Formula, Space group, Case, Functional, Remark, Principal ⁶⁹Ga hyperfine value (smallest in size) [MHz], Principal ⁶⁹Ga hyperfine value (middle in size) [MHz], Principal ⁶⁹Ga hyperfine value (largest in size) [MHz]
β-gallium oxide, -, "defect pair of a germanium substitutional on gallium and a gallium monovacancy, charge -1, spin 1/2, on the Ga site with 4 O at a mean 1.84 Å and the Ga site with 4 O at a mean 1.84 Å, about Cs symmetry, nucleus: Ga with 4 O at 1.83 to 1.87 Å, 4.14 Å from the atom with the most spin, mean of 2 alike", HSE06 hybrid DFT, this charge is never the stable one; the isotropic part lacks core polarization, -4.07, -5.98, -6.53
wurtzite GaN, P63mc, "interstitial F next to interstitial H, charge +1, spin 1/2, about C1 symmetry, nucleus: Ga with 4 N at 1.92 to 1.95 Å, 4.38 Å from the atom with the most spin", HSE06 hybrid DFT, "a lower, rearranged state exists; the isotropic part lacks core polarization", 4.53, 4.66, 11.3